Computed values

r2SCAN+rVV10 run on S substituting for Se in free-standing monolayer 2H-WSe2 finished: charge state with the lowest formation energy at midgap E_F = 0.00 e
RPBE + transition-state theory with r2SCAN vibrations run on Rh2Si in Pnma, orthorhombic, V_Rh–V_Si complex (remark: the same calculation in r2SCAN missed its lab check on diffusion in compounds; a lower path may exist) finished: lg D of the migrating defect in the [100] direction (a axis), D in cm² s⁻¹, 300 °C = -12.4
r2SCAN+rVV10 run on Au(001)/P4mm-BaTiO3(001)/Au(001) junction in short circuit, 17 cation planes thick, ending in BaO, fcc Au strained to fit the film, abrupt single-domain model, planes counted from the interface that the polarization points away from (remark: not checked against measurements) finished: average cation charge from Bader analysis in cation layer 7 = 1.56 e, average cation charge from Bader analysis in cation layer 8 = 2.30 e, average cation charge from Bader analysis in cation layer 9 = 1.56 e, average cation charge from Bader analysis in cation layer 10 = 2.30 e, average cation charge from Bader analysis in cation layer 11 = 1.56 e, average cation charge from Bader analysis in cation layer 12 = 2.30 e
r2SCAN+rVV10 run on clean AlN(10-10) surface with an adsorbed Zn_5 cluster, lowest-energy structure lying parallel to the surface finished: minimum intra-cluster Zn-Zn bond length = 2.38 Å, closest contact with a surface N atom = 1.97 Å, total Bader charge of the cluster = 0.08 e, cluster net spin magnetic moment from Hirshfeld analysis = 0.0 Bohr magnetons, metal–support adhesion energy of the whole cluster, with the free cluster held in its adsorbed shape (positive if bound) = 6.07 eV
rev-vdW-DF2 run on Mo(110) with adsorbed PH3 and no other surface species or termination layer, non-dissociative adsorption, θ = 0.89 nm⁻² (remark: at best metastable, as a reacted form is lower in r2SCAN+rVV10) finished: minimum P-Mo distance between adsorbate P and surface Mo = 2.88 Å
RPBE//r2SCAN+rVV10 run on amorphous HfO2 (6.7 F nm⁻²), reaction Hf(acac)3* + F* + Sn(acac)2(g) → Hf(acac)4* + SnF(acac)(g) at a top Hf atom (originally bonded to 5 F and 1 O), 1.19 nm² supercell (remark: not checked against measurements; a state may be metastable; crowded by its periodic images; one patch of a glass that a learned potential made; the surface is metastable, as it has a lower form) finished: reaction energy of ligand uptake = 1.07 eV
RPBE//rev-vdW-DF2 run on Ru(10-15): NHNH* → 2 NH* (remark: not checked against measurements) finished: reaction energy E_rxn, non-interacting separate adsorbates = -1.58 eV
r2SCAN on HSE06 geometries run on baddeleyite (zirconia), C_O–V_O center, charge -1, spin 1/2, on the O site with 4 Zr at a mean 2.21 Å and the O site with 3 Zr at a mean 2.09 Å, about C1 symmetry, nucleus: Zr with 7 O at 2.06 to 2.28 Å, 3.39 Å from the atom with the most spin (remark: hardly checked against measurements for such a metal; much of the isotropic part may be the PAW potential's error; the isotropic part is numerically unsure by about 3 MHz; the orbital term is left out, and may be large; the isotropic part lacks core polarization; in a test radical the isotropic part was over 25% off the all-electron value) finished: a_iso(⁹¹Zr) = -8.74 MHz